SevenNet-0 (machine-learned potential) predicts that FeAl2B6 (space group R-3m) has a bulk modulus B of 221 GPa.
PBE+D3(BJ) gives a neutral tungsten vacancy (VW) (site 1 of 3) in NbW3S8 (space group Pmm2) (24-atom simulation cell, with respect to the elemental phases) a ΔEf of 6.40 eV.
DFT (PBEsol) predicts that ZnGeAsP (space group I2_12_12_1) (remark: doubtful: it includes the strain energy of another functional's geometry) has a ΔEf of -0.16 eV atom⁻¹.
DFT (PBE) predicts that the (11-20) surface of MoCoNiSi3 (space group R3m) (7.5 Å film) has a work function Φ of 4.56 eV.
HSE03 gives the (11-20) face of Al2GaNP2 (space group P3m1) (d_slab = 5.5 Å) an electron affinity χ of 4.53 eV.
PET-OMat-S (machine-learned potential) gives Ag5In3 (space group P-3m1) a ΔEf of 0.04 eV atom⁻¹.
PBE+D3(BJ) gives the (100) surface of LiMgAs (space group P4/nmm) (9.8 Å film) (remark: doubtful: it includes the strain energy of another functional's geometry) a surface energy per unit area of 1.17 J/m².
HSE06@PBE predicts that the (010) surface of GaAlSb2 (space group Pmc21) (22.5 Å film) has a calculated bandgap energy of 1.09 eV.
DFT-LDA predicts that a 2D sheet of Bi2Sb2SeTe5 (space group Pm) (1 layer thick) (remark: doubtful) has an electron affinity χ of 4.51 eV.
r2SCAN meta-GGA gives Cs substituting for Ba in BaMg2Zn2Si3 (space group P-4m2) (1 in 4) a density of electronic states g(E) within roughly 0.4 eV on either side of the Fermi level of 0.176 states/eV per atom.
DFT (PBEsol) predicts that In substituting for Sn (site 1 of 3) in Sn3Ge5 (space group P3m1) (1 in 12) has a ΔE_sub of 0.26 eV.
DFT (PBE) gives the (11-20) face of Ni2Cu (space group P-3m1) (d_slab = 3.8 Å) (remark: doubtful) a density of electronic states g(E) within roughly 0.2 eV on either side of the Fermi level of 1.396 states/eV per atom.